When F on C's site in 3C-SiC in F-43m (in its lowest form at each charge) is calculated with HSE06 (remark: not checked against measurements), the thermodynamic transition level ε(+3/+2) relative to the valence band maximum at a hydrostatic volumetric strain of -1.5% is 1.110 eV, the thermodynamic transition level ε(+3/+2) relative to the valence band maximum at a hydrostatic volumetric strain of +1.5% is 1.095 eV, the charge transition level ε(+3/+2) relative to the VBM at +2% biaxial strain in the (001) plane, most favorable defect orientation is 0.932 eV and the CTL (+3/+2) from the valence band edge at +1% strain, [110] uniaxial loading, most favourable orientation is 1.067 eV.
When a pair made of a Si-on-Ga substitution and a C-on-O substitution in monoclinic Ga$_{2}$O$_{3}$ (in its lowest form at each charge) is calculated with HSE06 (remark: the supercell may bias an open shell's anisotropy; its two charges lie on unlike sites or axes; not checked against measurements), the thermodynamic transition level ε(0/-1) relative to the valence band maximum at a hydrostatic volumetric strain of -1.5% is 3.646 eV, the thermodynamic transition level ε(0/-1) relative to the valence band maximum at a hydrostatic volumetric strain of +1.5% is 3.518 eV, the ε(0/-1) − E$_{VBM}$ at -2% biaxial (001) strain is 3.604 eV, the ε(0/-1) − E$_{VBM}$ at +2% biaxial (001) strain is 3.457 eV, the (0/-1) charge transition level above the VBM at -1% strain under uniaxial stress along [100] is 3.634 eV and the (0/-1) charge transition level above the VBM at +1% strain under uniaxial stress along [100] is 3.527 eV.
We ran HSE06 on P on Ga's site in zinc-blende GaAs in F-43m (in its lowest form at each charge) and found that its thermodynamic transition level ε(+2/+1) relative to the valence band maximum at a hydrostatic volumetric strain of -1.5% is 0.718 eV, its thermodynamic transition level ε(+2/+1) relative to the valence band maximum at a hydrostatic volumetric strain of +1.5% is 0.691 eV, its charge transition level ε(+2/+1) relative to the VBM at -2% biaxial strain in the (001) plane, most favorable defect orientation is 0.636 eV, its charge transition level ε(+2/+1) relative to the VBM at +2% biaxial strain in the (001) plane, most favorable defect orientation is 0.539 eV, its CTL (+2/+1) from the valence band edge at -1% strain, [110] uniaxial loading, most favourable orientation is 0.642 eV and its CTL (+2/+1) from the valence band edge at +1% strain, [110] uniaxial loading, most favourable orientation is 0.654 eV.
We ran HSE06 on a Pt-on-Mg substitution in MgO in Fm$\bar{3}$m, cubic (in its lowest form at each charge) (remark: the supercell may bias an open shell's anisotropy; not checked against measurements) and found that its thermodynamic transition level ε(+1/0) relative to the valence band maximum at a hydrostatic volumetric strain of -1.5% is 3.348 eV, its thermodynamic transition level ε(+1/0) relative to the valence band maximum at a hydrostatic volumetric strain of +1.5% is 3.276 eV, its charge transition level ε(+1/0) relative to the VBM at -2% biaxial strain in the (001) plane, most favorable defect orientation is 3.504 eV, its charge transition level ε(+1/0) relative to the VBM at +2% biaxial strain in the (001) plane, most favorable defect orientation is 3.301 eV, its CTL (+1/0) from the valence band edge at -1% strain, [110] uniaxial loading, most favourable orientation is 3.334 eV and its CTL (+1/0) from the valence band edge at +1% strain, [110] uniaxial loading, most favourable orientation is 3.270 eV.
We ran HSE06 on an As-on-Si substitution in α-quartz SiO$_{2}$ (in its lowest form at each charge) (remark: not checked against measurements) and found that its thermodynamic transition level ε(+1/-1) relative to the valence band maximum at a hydrostatic volumetric strain of -1.5% is 4.329 eV, its thermodynamic transition level ε(+1/-1) relative to the valence band maximum at a hydrostatic volumetric strain of +1.5% is 4.233 eV, its ε(+1/-1) − E$_{VBM}$ at -2% biaxial (001) strain is 4.415 eV, its ε(+1/-1) − E$_{VBM}$ at +2% biaxial (001) strain is 4.152 eV, its CTL (+1/-1) from the valence band edge at -1% strain, [100] uniaxial loading, most favourable orientation is 4.299 eV and its CTL (+1/-1) from the valence band edge at +1% strain, [100] uniaxial loading, most favourable orientation is 4.232 eV.
We ran HSE06 on a Ru-on-Zr substitution in baddeleyite (ZrO$_{2}$) (in its lowest form at each charge) (remark: the supercell may bias an open shell's anisotropy; not checked against measurements) and found that its thermodynamic transition level ε(0/-1) relative to the valence band maximum at a hydrostatic volumetric strain of -1.5% is 2.810 eV, its thermodynamic transition level ε(0/-1) relative to the valence band maximum at a hydrostatic volumetric strain of +1.5% is 2.751 eV, its ε(0/-1) − E$_{VBM}$ at -2% biaxial (001) strain is 2.993 eV, its ε(0/-1) − E$_{VBM}$ at +2% biaxial (001) strain is 2.620 eV, its (0/-1) charge transition level above the VBM at -1% strain under uniaxial stress along [100] is 2.825 eV and its (0/-1) charge transition level above the VBM at +1% strain under uniaxial stress along [100] is 2.717 eV.
We ran HSE06 on a pair made of the O interstitial and Si on the N site in beta-Si$_{3}$N$_{4}$ (in its lowest form at each charge) (remark: not checked against measurements) and found that its thermodynamic transition level ε(-1/-3) relative to the valence band maximum at a hydrostatic volumetric strain of -1.5% is 4.769 eV, its thermodynamic transition level ε(-1/-3) relative to the valence band maximum at a hydrostatic volumetric strain of +1.5% is 4.911 eV, its ε(-1/-3) − E$_{VBM}$ at -2% biaxial (001) strain is 4.663 eV, its ε(-1/-3) − E$_{VBM}$ at +2% biaxial (001) strain is 4.966 eV, its CTL (-1/-3) from the valence band edge at -1% strain, [100] uniaxial loading, most favourable orientation is 4.747 eV and its CTL (-1/-3) from the valence band edge at +1% strain, [100] uniaxial loading, most favourable orientation is 4.778 eV.
When a pair made of the H interstitial and an Y-on-Al substitution in w-AlN (in its lowest form at each charge) is calculated with HSE06 (remark: not checked against measurements), the thermodynamic transition level ε(+1/-1) relative to the valence band maximum at a hydrostatic volumetric strain of -1.5% is 3.415 eV, the thermodynamic transition level ε(+1/-1) relative to the valence band maximum at a hydrostatic volumetric strain of +1.5% is 3.371 eV, the ε(+1/-1) − E$_{VBM}$ at -2% biaxial (001) strain is 3.575 eV, the ε(+1/-1) − E$_{VBM}$ at +2% biaxial (001) strain is 3.191 eV, the CTL (+1/-1) from the valence band edge at -1% strain, [100] uniaxial loading, most favourable orientation is 3.414 eV and the CTL (+1/-1) from the valence band edge at +1% strain, [100] uniaxial loading, most favourable orientation is 3.347 eV.
We ran HSE06 on a pair made of an O monovacancy and Zn on the Ga site in InGaZnO$_{4}$ in P2/m, monoclinic (with its cations ordered, in its lowest form at each charge) (remark: not checked against measurements) and found that its thermodynamic transition level ε(+1/-1) relative to the valence band maximum at a hydrostatic volumetric strain of -1.5% is 2.897 eV, its ε(+1/-1) − E$_{VBM}$ at -2% biaxial (001) strain is 2.816 eV, its (+1/-1) charge transition level above the VBM at -1% strain under uniaxial stress along [100] is 2.924 eV and its (+1/-1) charge transition level above the VBM at +1% strain under uniaxial stress along [100] is 2.993 eV.
When a Mn-on-Al substitution in α-Al$_{2}$O$_{3}$ (in its lowest form at each charge) is calculated with HSE06 (remark: the supercell may bias an open shell's anisotropy; not checked against measurements), the thermodynamic transition level ε(0/-1) relative to the valence band maximum at a hydrostatic volumetric strain of -1.5% is 3.987 eV, the thermodynamic transition level ε(0/-1) relative to the valence band maximum at a hydrostatic volumetric strain of +1.5% is 3.783 eV, the ε(0/-1) − E$_{VBM}$ at -2% biaxial (001) strain is 4.088 eV, the ε(0/-1) − E$_{VBM}$ at +2% biaxial (001) strain is 3.476 eV, the CTL (0/-1) from the valence band edge at -1% strain, [100] uniaxial loading, most favourable orientation is 3.954 eV and the CTL (0/-1) from the valence band edge at +1% strain, [100] uniaxial loading, most favourable orientation is 3.849 eV.
We ran HSE06 on a Si-on-Sn substitution in tetragonal rutile SnO$_{2}$ (in its lowest form at each charge) (remark: the supercell may bias an open shell's anisotropy; not checked against measurements) and found that its thermodynamic transition level ε(+1/0) relative to the valence band maximum at a hydrostatic volumetric strain of -1.5% is 0.434 eV, its thermodynamic transition level ε(+1/0) relative to the valence band maximum at a hydrostatic volumetric strain of +1.5% is 0.526 eV, its ε(+1/0) − E$_{VBM}$ at -2% biaxial (001) strain is 0.418 eV, its ε(+1/0) − E$_{VBM}$ at +2% biaxial (001) strain is 0.604 eV, its (+1/0) charge transition level above the VBM at -1% strain under uniaxial stress along [100] is 0.473 eV and its (+1/0) charge transition level above the VBM at +1% strain under uniaxial stress along [100] is 0.489 eV.
We ran HSE06 on interstitial N in monoclinic HfO2 in P21/c (in its lowest form at each charge) (remark: the supercell may bias an open shell's anisotropy; not checked against measurements) and found that its thermodynamic transition level ε(+3/+2) relative to the valence band maximum at a hydrostatic volumetric strain of -1.5% is 0.889 eV, its thermodynamic transition level ε(+3/+2) relative to the valence band maximum at a hydrostatic volumetric strain of +1.5% is 1.018 eV, its ε(+3/+2) − E$_{VBM}$ at -2% biaxial (001) strain is 0.974 eV, its ε(+3/+2) − E$_{VBM}$ at +2% biaxial (001) strain is 0.994 eV, its (+3/+2) charge transition level above the VBM at -1% strain under uniaxial stress along [100] is 0.966 eV and its (+3/+2) charge transition level above the VBM at +1% strain under uniaxial stress along [100] is 0.923 eV.
When a vacancy of In next to a vacancy of P in zinc-blende InP in F-43m (in its lowest form at each charge) is calculated with HSE06, the thermodynamic transition level ε(0/-2) relative to the valence band maximum at a hydrostatic volumetric strain of -1.5% is 0.846 eV, the thermodynamic transition level ε(0/-2) relative to the valence band maximum at a hydrostatic volumetric strain of +1.5% is 1.033 eV, the charge transition level ε(0/-2) relative to the VBM at -2% biaxial strain in the (001) plane, most favorable defect orientation is 0.702 eV, the charge transition level ε(0/-2) relative to the VBM at +2% biaxial strain in the (001) plane, most favorable defect orientation is 0.905 eV, the CTL (0/-2) from the valence band edge at -1% strain, [110] uniaxial loading, most favourable orientation is 0.834 eV and the CTL (0/-2) from the valence band edge at +1% strain, [110] uniaxial loading, most favourable orientation is 0.937 eV.
We ran HSE06 on the F interstitial in zinc-blende Si$_{0.5}$Ge$_{0.5}$ in F$\bar{4}$3m, cubic (an ordered alloy, in its lowest form at each charge) (remark: the same atoms are lower as another defect; not checked against measurements) and found that its thermodynamic transition level ε(+1/-1) relative to the valence band maximum at a hydrostatic volumetric strain of -1.5% is 0.353 eV, its thermodynamic transition level ε(+1/-1) relative to the valence band maximum at a hydrostatic volumetric strain of +1.5% is 0.433 eV, its charge transition level ε(+1/-1) relative to the VBM at -2% biaxial strain in the (001) plane, most favorable defect orientation is 0.231 eV, its charge transition level ε(+1/-1) relative to the VBM at +2% biaxial strain in the (001) plane, most favorable defect orientation is 0.292 eV, its CTL (+1/-1) from the valence band edge at -1% strain, [110] uniaxial loading, most favourable orientation is 0.323 eV and its CTL (+1/-1) from the valence band edge at +1% strain, [110] uniaxial loading, most favourable orientation is 0.387 eV.
We ran HSE06 on a Cr-on-B substitution in c-BN (in its lowest form at each charge) (remark: not checked against measurements) and found that its thermodynamic transition level ε(0/-1) relative to the valence band maximum at a hydrostatic volumetric strain of -1.5% is 4.378 eV, its thermodynamic transition level ε(0/-1) relative to the valence band maximum at a hydrostatic volumetric strain of +1.5% is 4.269 eV, its charge transition level ε(0/-1) relative to the VBM at -2% biaxial strain in the (001) plane, most favorable defect orientation is 4.353 eV, its charge transition level ε(0/-1) relative to the VBM at +2% biaxial strain in the (001) plane, most favorable defect orientation is 4.006 eV, its CTL (0/-1) from the valence band edge at -1% strain, [110] uniaxial loading, most favourable orientation is 4.313 eV and its CTL (0/-1) from the valence band edge at +1% strain, [110] uniaxial loading, most favourable orientation is 4.301 eV.
We ran HSE06 on a Ru-on-Ge substitution in tetragonal GeO$_{2}$ (in its lowest form at each charge) (remark: the supercell may bias an open shell's anisotropy; not checked against measurements) and found that its thermodynamic transition level ε(0/-1) relative to the valence band maximum at a hydrostatic volumetric strain of -1.5% is 2.966 eV, its thermodynamic transition level ε(0/-1) relative to the valence band maximum at a hydrostatic volumetric strain of +1.5% is 2.872 eV, its ε(0/-1) − E$_{VBM}$ at -2% biaxial (001) strain is 3.018 eV, its ε(0/-1) − E$_{VBM}$ at +2% biaxial (001) strain is 2.852 eV, its (0/-1) charge transition level above the VBM at -1% strain under uniaxial stress along [100] is 2.935 eV and its (0/-1) charge transition level above the VBM at +1% strain under uniaxial stress along [100] is 2.912 eV.
We ran HSE06 on Cr on La's site in hexagonal La2O3 in P-3m1 (in its lowest form at each charge) (remark: the supercell may bias an open shell's anisotropy; not checked against measurements) and found that its thermodynamic transition level ε(0/-1) relative to the valence band maximum at a hydrostatic volumetric strain of -1.5% is 3.023 eV, its thermodynamic transition level ε(0/-1) relative to the valence band maximum at a hydrostatic volumetric strain of +1.5% is 3.007 eV, its ε(0/-1) − E$_{VBM}$ at -2% biaxial (001) strain is 3.391 eV, its CTL (0/-1) from the valence band edge at -1% strain, [100] uniaxial loading, most favourable orientation is 3.024 eV and its CTL (0/-1) from the valence band edge at +1% strain, [100] uniaxial loading, most favourable orientation is 2.942 eV.
When a Li-on-Zn substitution in wurtzite ZnO in P6$_{3}$mc, hexagonal (in its lowest form at each charge) is calculated with HSE06 (remark: unreliable, as a carrier is only weakly bound; not checked against measurements), the thermodynamic transition level ε(0/-1) relative to the valence band maximum at a hydrostatic volumetric strain of -1.5% is 0.223 eV, the thermodynamic transition level ε(0/-1) relative to the valence band maximum at a hydrostatic volumetric strain of +1.5% is 0.215 eV, the ε(0/-1) − E$_{VBM}$ at -2% biaxial (001) strain is 0.230 eV, the ε(0/-1) − E$_{VBM}$ at +2% biaxial (001) strain is 0.208 eV, the CTL (0/-1) from the valence band edge at -1% strain, [100] uniaxial loading, most favourable orientation is 0.221 eV and the CTL (0/-1) from the valence band edge at +1% strain, [100] uniaxial loading, most favourable orientation is 0.218 eV.
We ran HSE06 on the Nb interstitial in diamond cubic Si in Fd$\bar{3}$m, cubic (in its lowest form at each charge) (remark: the spin is unsure) and found that its thermodynamic transition level ε(+2/+1) relative to the valence band maximum at a hydrostatic volumetric strain of -1.5% is 0.194 eV, its thermodynamic transition level ε(+2/+1) relative to the valence band maximum at a hydrostatic volumetric strain of +1.5% is 0.240 eV, its charge transition level ε(+2/+1) relative to the VBM at -2% biaxial strain in the (001) plane, most favorable defect orientation is 0.065 eV, its charge transition level ε(+2/+1) relative to the VBM at +2% biaxial strain in the (001) plane, most favorable defect orientation is 0.069 eV, its CTL (+2/+1) from the valence band edge at -1% strain, [110] uniaxial loading, most favourable orientation is 0.133 eV and its CTL (+2/+1) from the valence band edge at +1% strain, [110] uniaxial loading, most favourable orientation is 0.185 eV.
When interstitial F in wurtzite GaN in P63mc (in its lowest form at each charge) is calculated with HSE06 (remark: not checked against measurements), the thermodynamic transition level ε(+1/-1) relative to the valence band maximum at a hydrostatic volumetric strain of -1.5% is 0.699 eV, the thermodynamic transition level ε(+1/-1) relative to the valence band maximum at a hydrostatic volumetric strain of +1.5% is 0.757 eV, the ε(+1/-1) − E$_{VBM}$ at -2% biaxial (001) strain is 0.755 eV, the CTL (+1/-1) from the valence band edge at -1% strain, [100] uniaxial loading, most favourable orientation is 0.701 eV and the CTL (+1/-1) from the valence band edge at +1% strain, [100] uniaxial loading, most favourable orientation is 0.695 eV.
We ran HSE06 on a pair made of the H interstitial and an Al-on-Y substitution in cubic Y$_{2}$O$_{3}$ in Ia$\bar{3}$, cubic (in its lowest form at each charge) (remark: the pair may not be bound; not checked against measurements) and found that its thermodynamic transition level ε(+1/-1) relative to the valence band maximum at a hydrostatic volumetric strain of -1.5% is 3.785 eV, its thermodynamic transition level ε(+1/-1) relative to the valence band maximum at a hydrostatic volumetric strain of +1.5% is 3.845 eV, its charge transition level ε(+1/-1) relative to the VBM at -2% biaxial strain in the (001) plane, most favorable defect orientation is 3.774 eV, its charge transition level ε(+1/-1) relative to the VBM at +2% biaxial strain in the (001) plane, most favorable defect orientation is 3.816 eV, its CTL (+1/-1) from the valence band edge at -1% strain, [110] uniaxial loading, most favourable orientation is 3.804 eV and its CTL (+1/-1) from the valence band edge at +1% strain, [110] uniaxial loading, most favourable orientation is 3.830 eV.
When a pair made of the H interstitial and a P monovacancy in zinc-blende GaP (in its lowest form at each charge) is calculated with HSE06 (remark: not checked against measurements), the thermodynamic transition level ε(0/-1) relative to the valence band maximum at a hydrostatic volumetric strain of -1.5% is 1.638 eV, the thermodynamic transition level ε(0/-1) relative to the valence band maximum at a hydrostatic volumetric strain of +1.5% is 1.615 eV, the charge transition level ε(0/-1) relative to the VBM at -2% biaxial strain in the (001) plane, most favorable defect orientation is 1.660 eV, the charge transition level ε(0/-1) relative to the VBM at +2% biaxial strain in the (001) plane, most favorable defect orientation is 1.509 eV, the CTL (0/-1) from the valence band edge at -1% strain, [110] uniaxial loading, most favourable orientation is 1.544 eV and the CTL (0/-1) from the valence band edge at +1% strain, [110] uniaxial loading, most favourable orientation is 1.586 eV.